Calculated properties

Na2Tl (C2221) / r2SCAN meta-GGA / reflectance (450 nm) 69 % / reflectance (550 nm) 67 % / reflectance (633 nm) 66 % / reflectance (650 nm) 65 %
NiSbF (Pmmn) / r2SCAN meta-GGA / reflectance (450 nm) 47 % / reflectance (550 nm) 49 % / reflectance (633 nm) 49 % / reflectance (650 nm) 50 %
Hf3NbSn2C2 (P3m1) / r2SCAN meta-GGA / reflectance (450 nm) 47 % / reflectance (550 nm) 46 % / reflectance (633 nm) 47 % / reflectance (650 nm) 48 %
SrNi2GeP (I4mm) / r2SCAN meta-GGA / reflectance (450 nm) 33 % / reflectance (550 nm) 50 % / reflectance (633 nm) 58 % / reflectance (650 nm) 58 %
Rh2GeSb (P21/m) / r2SCAN meta-GGA / reflectance (450 nm) 49 % / reflectance (550 nm) 53 % / reflectance (633 nm) 53 % / reflectance (650 nm) 52 %
Cu2SF (Imma) / r2SCAN meta-GGA / reflectance (450 nm) 12 % / reflectance (550 nm) 32 % / reflectance (633 nm) 43 % / reflectance (650 nm) 45 %
CaMgSn (Pnma) / r2SCAN meta-GGA / reflectance (450 nm) 57 % / reflectance (550 nm) 59 % / reflectance (633 nm) 54 % / reflectance (650 nm) 54 %
SrMg8Al4 (I4/mmm) / r2SCAN meta-GGA / reflectance (450 nm) 79 % / reflectance (550 nm) 78 % / reflectance (633 nm) 78 % / reflectance (650 nm) 78 %
ThIr3B2 (P6/mmm) / r2SCAN meta-GGA / reflectance (450 nm) 47 % / reflectance (550 nm) 55 % / reflectance (633 nm) 57 % / reflectance (650 nm) 57 %
BaCu2Zn2 (C2/c) / r2SCAN meta-GGA / reflectance (450 nm) 50 % / reflectance (550 nm) 57 % / reflectance (633 nm) 61 % / reflectance (650 nm) 62 %
Zr2Bi (C2/m) / r2SCAN meta-GGA / reflectance (450 nm) 53 % / reflectance (550 nm) 51 % / reflectance (633 nm) 52 % / reflectance (650 nm) 53 %
Y2AsP (R-3m) / r2SCAN meta-GGA / reflectance (450 nm) 35 % / reflectance (550 nm) 35 % / reflectance (633 nm) 37 % / reflectance (650 nm) 37 %
Pd3SnTe (Pmmn) / r2SCAN+rVV10 / reflectance (450 nm) 50 % / reflectance (550 nm) 62 % / reflectance (633 nm) 66 % / reflectance (650 nm) 66 %
GaZr4S8 (F-43m) / r2SCAN meta-GGA / reflectance (450 nm) 35 % / reflectance (550 nm) 19 % / reflectance (633 nm) 12 % / reflectance (650 nm) 10 %
Zr3Pt2AuZn3 (P-62m) / r2SCAN meta-GGA / reflectance (450 nm) 54 % / reflectance (550 nm) 59 % / reflectance (633 nm) 60 % / reflectance (650 nm) 59 %
Hf3Ga3Al (Cmcm) / r2SCAN meta-GGA / reflectance (450 nm) 44 % / reflectance (550 nm) 47 % / reflectance (633 nm) 50 % / reflectance (650 nm) 50 %
Ca6Ni2Sn (Immm) / r2SCAN meta-GGA / reflectance (450 nm) 53 % / reflectance (550 nm) 48 % / reflectance (633 nm) 49 % / reflectance (650 nm) 50 %
RhZnAl4 (I41/amd) / r2SCAN meta-GGA / reflectance (450 nm) 45 % / reflectance (550 nm) 46 % / reflectance (633 nm) 69 % / reflectance (650 nm) 73 %
Ti5Nb5Si6 (Amm2) / r2SCAN meta-GGA / reflectance (450 nm) 50 % / reflectance (550 nm) 55 % / reflectance (633 nm) 56 % / reflectance (650 nm) 56 %
Cu3Ag (C2/m) / r2SCAN meta-GGA / reflectance (450 nm) 57 % / reflectance (550 nm) 67 % / reflectance (633 nm) 76 % / reflectance (650 nm) 79 %
YMnNi2 (R-3m) / r2SCAN meta-GGA / reflectance (450 nm) 56 % / reflectance (550 nm) 55 % / reflectance (633 nm) 59 % / reflectance (650 nm) 60 %
Y3Zn11 (Immm) / r2SCAN meta-GGA / reflectance (450 nm) 58 % / reflectance (550 nm) 56 % / reflectance (633 nm) 62 % / reflectance (650 nm) 63 %
Hf5Sn2C3 (R-3m) / r2SCAN meta-GGA / reflectance (450 nm) 47 % / reflectance (550 nm) 48 % / reflectance (633 nm) 49 % / reflectance (650 nm) 48 %
Sc4SnC2Bi (P-6m2) / r2SCAN meta-GGA / reflectance (450 nm) 44 % / reflectance (550 nm) 53 % / reflectance (633 nm) 54 % / reflectance (650 nm) 53 %